Simulation summary

compound  symmetry  system  theory  total spin moment per cell [μ_B]  maximum local spin moment [μ_B]
SrBi2O4  R-3m  Pb substituting for Bi, 1 in 8  TASK  1  0.171